| Formula | Symmetry | Theory | Result |
|---|---|---|---|
| orthorhombic LiSbS2 | Pmn21, orthorhombic | r²SCAN with spin-orbit coupling | spin splitting at the conduction edge in r2SCAN 39 meV; spin splitting at the valence edge in r2SCAN 0.000 meV; valley splitting of the valence edge in r2SCAN 0.000 meV |
| cubic IrZrSb | F-43m, cubic | r²SCAN with spin-orbit coupling | spin splitting at the conduction edge in r2SCAN 0.000 meV; spin splitting at the valence edge in r2SCAN 1 meV; split-off energy of the valence edge in r2SCAN 0.642 eV; Rashba coefficient of the conduction edge in r2SCAN 0.03 eV Å; valley splitting of the valence edge in r2SCAN 0.000 meV |
| vacancy-ordered double perovskite Cs2PtCl6 | Fm-3m | r²SCAN with spin-orbit coupling | spin splitting at the conduction edge in r2SCAN 0.000 meV; spin splitting at the valence edge in r2SCAN 0.000 meV; linear coefficient of the conduction edge's spin splitting in r2SCAN 0.00 eV Å; linear coefficient of the valence edge's spin splitting in r2SCAN 0.00 eV Å; valley splitting of the valence edge in r2SCAN 0.000 meV |
| wurtzite copper monoiodide | - | r²SCAN with spin-orbit coupling | spin splitting at the conduction edge in r2SCAN 0.000 meV; spin splitting at the valence edge in r2SCAN 0.000 meV; split-off energy of the valence edge in r2SCAN 0.374 eV; linear coefficient of the conduction edge's spin splitting in r2SCAN 0.03 eV Å; linear coefficient of the valence edge's spin splitting in r2SCAN 0.00 eV Å |
| cubic Na3SbSe4 | I-43m | r²SCAN with spin-orbit coupling | spin splitting at the conduction edge in r2SCAN 0.000 meV; spin splitting at the valence edge in r2SCAN 1 meV; split-off energy of the valence edge in r2SCAN 0.219 eV; linear coefficient of the conduction edge's spin splitting in r2SCAN 0.00 eV Å; valley splitting of the valence edge in r2SCAN 0.000 meV |
| Pt4Se2SCl2 | I-4m2 | r²SCAN with spin-orbit coupling | spin splitting at the conduction edge in r2SCAN 10 meV; spin splitting at the valence edge in r2SCAN 13 meV; linear coefficient of the valence edge's spin splitting in r2SCAN 0.36 eV Å; valley splitting of the valence edge in r2SCAN 0.000 meV |
| rhombohedral caesium bromate | R3m, rhombohedral | r²SCAN with spin-orbit coupling | spin splitting at the conduction edge in r2SCAN 7 meV; share of the valence edge's spins on one axis in r2SCAN 50 %; spin splitting at the valence edge in r2SCAN 6 meV; Rashba coefficient of the conduction edge in r2SCAN 0.18 eV Å; Rashba coefficient of the valence edge in r2SCAN 0.09 eV Å |
| stannite-type HgCu2GeS4 | - | r²SCAN with spin-orbit coupling | spin splitting at the conduction edge in r2SCAN 0.000 meV; Rashba coefficient of the conduction edge in r2SCAN 0.09 eV Å; share of the conduction edge's spins on one axis in r2SCAN 50 %; overall share of the conduction edge's spins on one axis in r2SCAN 50 %; valley splitting of the valence edge in r2SCAN 0.000 meV |
| cubic AgLiTe | F-43m, cubic | r²SCAN with spin-orbit coupling | spin splitting at the conduction edge in r2SCAN 0.000 meV; spin splitting at the valence edge in r2SCAN 3 meV; split-off energy of the valence edge in r2SCAN 0.589 eV; linear coefficient of the conduction edge's spin splitting in r2SCAN 0.00 eV Å; valley splitting of the valence edge in r2SCAN 0.000 meV |